DFT results

transition-state theory on r2SCAN+rVV10 run on amorphous SiO2 with 4.1 OH per nm², reaction O-H* + MoO2Cl2 → O-MoO2Cl* + HCl at a full inhibitor layer of dichlorodimethylsilane (bound by SiMe2Cl2 + H* → SiC2H6Cl* + HCl; 2.8 per nm²), less one molecule per cell,, 1.45 nm² cell, gas at 10 Pa (remark: not checked against measurements; one patch of a glass that a learned potential made; the slab has a lower form; with estimated vibrations) finished: Arrhenius activation energy of the reaction from the adsorbed state (400 °C) = 0.93 eV, log10 of the prefactor of the reaction from the adsorbed state in s⁻¹ (400 °C) = 13.2, log10 of the rate constant of the reaction from the adsorbed state in s⁻¹ (400 °C) = 6.3, log10 of the reverse rate constant in s⁻¹ (400 °C) = 9.5, log10 of the reaction probability per collision (400 °C) = -6.1
RPBE ΔSCF on r2SCAN+rVV10 geometries run on bare TiN (100) substrate, Ru atom (bonded to 7 C) of intact adsorbed tricarbonyl(2,3-dimethylbutadiene)ruthenium, surface concentration Γ = 0.86 nm⁻² (remark: not checked against measurements; less sure for a transition metal in a compound) finished: core-level Ru 3d5/2 binding-energy shift (relative to Ru bonded to 7 C in gaseous Ru(dmbd)(CO)3, after adding the adsorbate-free surface's work function) = -3.30 eV
r2SCAN with semicore states run on amorphous In-Ga-Zn oxide (In:Ga:Zn = 3:1:2), O atom (bonded to 3 In and 1 Zn at 2.02 to 2.27 Å), defect-free, quenched sample 5 (remark: such values missed their lab check; a learned potential made the glass) finished: quadrupole coupling C_Q of ¹⁷O = -1.06 MHz
HSE06 run on wurtzite ZnO (P63mc), Co migration by the interstitial mechanism, path: the lowest for long-range travel within one plane, charge +2 (remark: a doubtful electronic state; not checked against measurements) finished: migration barrier = 0.70 eV
PBEsol run on a fault with a vector of about [0.44 -0.38 0.5], which began as the Al-rich antiphase boundary on (2 1 0) with displacement vector 1/2[1 -1 1] in CsCl-type OsAl (remark: not checked against measurements; it slid to another displacement vector as it relaxed) finished: antiphase boundary energy (at the chemical potential of elemental Al) = -0.313 J/m²
r2SCAN+rVV10 run on hydroxylated α-Al2O3(0001), with 15.3 bridging OH per nm², reaction O-H* + W(NtBu)2(NMe2)2 → O-W(NtBu)2(NMe2)* + HNMe2 (first ligand exchange), 1.37 nm² cell (remark: other bonds change too) finished: zero-point correction to the reaction energy (from the separated reactants to the separated products) = -0.01 eV
DD-r2SCAN run on HfZrO4 (Pc), Cu on Hf's site, net spin 3 μB at charge 0 and 2 μB at charge -1 (remark: the same atoms are lower as another defect; the spin is unsure; the host also self-traps holes; from an extrapolated curve; such barriers missed their lab check, and real ones can be far lower) finished: classical capture barrier from the configuration-coordinate curves (hole capture at charge -1) = 0.02 eV
PBE0-D3(BJ)/SMD//B3LYP-D4 run on the aqueous cleavage of the Ga-N bond of [Ga(OH)3-NH2]⁻ (a cluster model of GaN in an alkali) by HF, 3 further explicit waters, etchant at 1 mol/L, a path on which the metal first binds the new group (remark: this method missed its lab check; the change with temperature is unreliable; the metal has fewer neighbors than in many solids, so may react far more easily than its film; the metal may hold too few waters; ωB97M-V's barriers on metals are below measured ones) finished: log10 of the Eyring rate per bond in s⁻¹ (80 °C, 1 mol/L of etchant) = 10.4
r2SCAN run on amorphous HfO2 with one added Rh atom, E_F at midgap (remark: not checked against measurements; a learned potential made the glass) finished: most stable charge state = 1 e
B2GP-PLYP-D3(BJ)//ωB97X-D3(BJ) run on the gas-phase dissociative ionization e⁻ + Hf(NMe2)2(OH)2 → Hf(NMe2)2(OH) + OH⁺ + 2 e⁻ (remark: not checked against measurements) finished: thermochemical threshold energy at 0 K = 18.67 eV
r2SCAN run on ZnSe (F-43m, No. 216), perfect dislocation with an angle of 60° between Burgers vector and line direction, Burgers vector 1/2⟨110⟩, line along ⟨110⟩, glide plane (111), core structure: glide set, with a 5/7 ring and a single period, dipole array with cores 20 Å apart (remark: not checked against measurements) finished: shortest Zn-Se bond (at the Zn core) = 2.39 Å, longest Zn-Se bond (at the Zn core) = 2.69 Å, Zn-Zn bond length (at the Zn core) = 2.32 Å
r2SCAN run on low-density amorphous InGaZnO4 (5.24 g/cm³), In atom (bonded to 5 O at 2.09 to 2.31 Å), sample 5, generated by quenching, no defect introduced (remark: such values missed their lab check, which had only other elements; a learned potential made the glass) finished: quadrupole coupling C_Q of ¹¹⁵In = -188 MHz, field-gradient asymmetry η = 0.55
r2SCAN run on RuSi (Pm-3m, No. 221), (1 1 1) face, topmost Ru atom on the Ru-terminated side of a relaxed 16.8 Å thick (1×1) slab, other side Si-terminated, cleaved between planes 0.84 Å apart finished: outward displacement from the bulk site = -0.19 Å, lateral displacement from the bulk site = 0.00 Å, Bader charge = -0.72 e, shortest Ru-Si distance = 2.32 Å
r2SCAN run on H interstitial in amorphous In-Zn-O (In:Zn = 1:5), charge state -1, H forms a hydroxyl on an O with three Zn neighbours (1.91, 1.94, 2.13 Å), nearest other O 3.08 Å from H (remark: a learned potential made the glass; this method's wavenumbers just missed their lab check) finished: harmonic O-H stretch wavenumber = 3010 cm-1, O-H bond length = 0.994 Å, Bader charge of H = 0.50 e
r2SCAN + harmonic transition-state theory run on V_O near the orthorhombic Hf0.5Zr0.5O2(100)/amorphous Al2O3 interface, 0.0 Å into the amorphous Al2O3 from interface 1, total charge 0, reaction: among the atoms of the O vacancy + H2, a step that breaks Al-H and Al-H and forms Zr-H and Hf-H (remark: one path at one site in one model; a more direct path may be much lower; a higher saddle may be missing; more than one step, with one saddle converged; only H's modes are counted, with one too many at the saddle; no tunnelling; not checked against measurements) finished: kinetic isotope effect on the forward rate, hydrogen over deuterium (at 125 °C) = 1.5, kinetic isotope effect on the forward rate, hydrogen over deuterium (at 400 °C) = 1.2
rev-vdW-DF2 run on subsurface C interstitial at the Si-terminated CoSi2(111) surface, 2.0 C nm⁻², minimum-energy site for 2.58 Å ≤ depth ≤ 5.16 Å (remark: a whole plane shifted sideways, so it may depend on the slab's size; metastable, as a structure with a displaced host atom lies lower) finished: largest displacement of a host atom = 0.62 Å, strain energy of the host lattice = 1.27 eV
harmonic transition-state theory on rev-vdW-DF2 run on reaction Ti(N(CH3)2)3(Cp)* + H* → Ti(N(CH3)2)2(Cp)* + HN(CH3)2* on Si-terminated C49-TiSi2(021) (axes a < c < b) (remark: this method missed its lab check on barriers; the saddle is only one stage's, and another may be higher; DFT didn't follow the whole path) finished: log10 of the forward rate constant in s⁻¹ (200 °C, per site at unit coverages) = -0.7, log10 of the forward rate constant in s⁻¹ (300 °C, per site at unit coverages) = 1.6, log10 of the forward rate constant in s⁻¹ (400 °C, per site at unit coverages) = 3.3, log10 of the backward rate constant in s⁻¹ (300 °C, per site at unit coverages) = -5.5
harmonic transition-state theory on optB88-vdW//rev-vdW-DF2 run on SiH2OH(a) → SiHOH(a) + H(a) on the Ru(0001) facet (remark: the same calculation in rev-vdW-DF2 missed its lab check on barriers; a bond is so stretched that an adsorbate may be little more than its pieces) finished: log10 of the forward rate constant in s⁻¹ (200 °C) = 13.0, log10 of the forward rate constant in s⁻¹ (300 °C) = 13.0, log10 of the forward rate constant in s⁻¹ (400 °C) = 13.0, log10 of the backward rate constant in s⁻¹ (300 °C, per site at unit coverages) = 10.2
rev-vdW-DF2 run on SiI4 adsorbed on the Si-terminated TiSi(210) surface (b < c < a) (remark: an adsorbate has partly split; some starts fell apart, so it may be short-lived) finished: shortest bond from adsorbate I to surface Ti = 2.80 Å, shortest bond from adsorbate Si to surface Si = 2.42 Å, shortest bond from adsorbate I to surface Si = 3.12 Å, longest I-Si bond length within the adsorbate = 3.03 Å
ωB97M-V without VV10//ωB97X-D3(BJ) run on gaseous AlPhCl, name: chloro(phenyl)aluminium finished: dipole moment = 2.25 D
r2SCAN run on amorphous Ga2O3, Ga atom (bonded to 6 O; to 5 O without the defect; 3.74 Å from the defect) at interstitial H (charge -1; as H on metal; nearest metals Ga at 1.5 Å, Ga at 3.0 Å, Ga at 3.1 Å, Ga at 3.1 Å and Ga at 3.2 Å) (remark: such values missed their lab check; a learned potential made the glass; usually not the lowest form at this charge; the sign means little, as η is near 1) finished: quadrupole coupling C_Q of ⁷¹Ga = -15.3 MHz, field-gradient asymmetry η = 0.94
a collision-limit estimate on ωB97M-V//PBE0-D3(BJ) run on the gas-phase reaction [AlH2Et]2 → 2 AlH2Et (remark: not checked against measurements) finished: log10 of an upper bound on the high-pressure rate constant in s⁻¹ (200 °C) = 3.9, log10 of an upper bound on the high-pressure rate constant in s⁻¹ (300 °C) = 6.7, log10 of an upper bound on the high-pressure rate constant in s⁻¹ (400 °C) = 8.7
B3LYP-D4/C-PCM run on the first transition state in the aqueous cleavage of the Si-Si bond of SiH2(SiH3)-SiH3 (a cluster model of silicon) by F⁻ with NH4⁺, 3 further explicit waters, etchant at 1 mol/L, its parts already together, associative path; at this point: Si-F forms finished: Si-Si distance (bond to the leaving group) = 2.340 Å, magnitude of the imaginary frequency = 96 cm-1, Si-F distance (forming bond) = 2.224 Å, angle between the forming bond and the bond to the leaving group = 86 degrees
HSE06 run on SiO2:N on Si(001), Si dangling bond (backed by three Si, a model of the Pb1 centre) with added F near the interface, in the silicon, 0.6 Å away from interface 2 (remark: one site in one model; the site was built around H, so may be tight; a lower structure may be missing; not checked against measurements) finished: binding energy (positive if bound) relative to interstitial F 8.7 Å into the Si (Fermi level at the VBM of Si) = 2.56 eV, binding energy (positive if bound) relative to interstitial F 8.7 Å into the Si (Fermi level at mid-gap of Si) = 3.12 eV, binding energy (positive if bound) relative to interstitial F 8.7 Å into the Si (Fermi level at the CBM of Si) = 2.85 eV
r2SCAN+rVV10 run on SiO2 (amorphous, Si:OH = 6:1, model formula Si36O75H6), reaction Si-OH + HCl → Si-Cl + H2O of one molecule with one Si-OH bond, at one 1.62 Å bond picked for a low transition state, with the attacked Si bonded to 4 O, and the leaving O to 1 H and 1 Si at an angle of 118° to the bond, at the transition state (remark: the glass is a bond-switching model; a higher saddle may lie on the way) finished: Bader charge of the attacked Si = 3.22 e, Bader charge of the leaving O = -1.44 e, Bader charge of the molecule's Cl = -0.74 e, Bader charge of the transferred H = 0.67 e
r2SCAN run on w-AlN, Ca_Al center, net charge -1 e finished: Bader charge of N (mean over 4 atoms 2.2 Å from the defect's centre) = -2.31 e, Bader charge of N (one atom 3.0 Å from the defect's centre) = -2.40 e, Bader charge of Al (mean over 3 atoms 3.1 Å from the defect's centre) = 2.40 e, Bader charge of Al (mean over 9 atoms 3.2 Å from the defect's centre) = 2.40 e
PBEsol run on interstitial O in a stack of monoclinic HfO2(001) between TaN(001) electrodes, 3.4 Å inside the electrode from interface 1, 7.5×10¹³ per cm² (remark: one site in one model; includes a wider rearrangement of the stack; only its sign was checked against measurements) finished: shift of the electron barrier (positive if the effective work function rises) = 0.00 eV
PBEsol ΔSCF on HSE06 geometries run on a-HfO2/a-Al2O3 stack, Al atom (bonded to 4 O at 1.81 to 2.04 Å; 1.5 Å from the defect's centre; 1.0 Å into the amorphous Al2O3 from the interface) at an O vacancy (charge 0; 1.0 Å into the amorphous Al2O3 from the interface) in a stack (remark: atoms' shifts narrowly missed their lab check; one small model of the interface; the frozen core made Al's shifts 12% off in test molecules) finished: core-level Al 2p binding-energy shift (relative to the same atom without the defect) = -0.73 eV, initial-state part of the Al 2p shift (relative to the same atom without the defect) = -0.22 eV, final-state (screening) part of the Al 2p shift (relative to the same atom without the defect) = -0.51 eV
PBEsol ΔSCF on r2SCAN+rVV10 geometries run on am-HfO2 with a surface OH concentration of 6.7 per nm², Al atom (bonded to 3 Cl, and to O of the surface) of intact adsorbed AlCl3, surface concentration Γ = 0.84 nm⁻² (remark: its lab check passed, but had no case like this; one small patch, and a learned potential made the glass; its calibration, in a metal, may not carry over; a bond of the surface opens) finished: core-level Al 2p3/2 binding energy (from the vacuum level of the adsorbate-free surface, calibrated to one measured line) = 79.25 eV
rev-vdW-DF2//r2SCAN+rVV10 run on Cu2O(100) with 5.6 bridging OH per nm² (a model of copper's native oxide), reaction [C4H9O3P]H* + Hf(NMe2)4 → [C4H9O3P]Hf(NMe2)3* + HNMe2 (Hf(NMe2)4 = tetrakis(dimethylamido)hafnium) at a full inhibitor layer of butylphosphonic acid (bound by BuPO3H2 + OH* → PC4H10O3* + H2O; 5.6 per nm²), less one molecule per cell,, 1.43 nm² cell (remark: not checked against measurements; a higher saddle may lie on the way; a surface atom is drawn up, over an unknown barrier; includes a rearrangement of the surface; the reference layer relaxed to a lower form; the top may be a constrained point on the way into the layer) finished: transition-state energy (relative to the separated reactants) = 1.92 eV
r2SCAN + spin-orbit coupling run on C40 NbGe2, cell and coordinates from the r²SCAN meta-GGA finished: ballistic conductance per area (across the (0001) plane) = 0.395 ×10¹⁵ S/m², ballistic conductance per area (across the (10-10) plane) = 0.407 ×10¹⁵ S/m², ballistic conductance per area (across the (11-20) plane) = 0.419 ×10¹⁵ S/m², ballistic conductance per area (across the (10-11) plane) = 0.426 ×10¹⁵ S/m²
rev-vdW-DF2//r2SCAN+rVV10 run on clean molybdenum (110) surface, bis(cyclopentadienyl)dihydridomolybdenum adsorbed on a full inhibitor layer of aniline (bound by aniline → C6H6N* + ½ H2; 2.6 per nm²), less one molecule per cell,, simulation cell cross-section 1.54 nm² (remark: not checked against measurements) finished: molecular adsorption energy (negative if bound) = -1.93 eV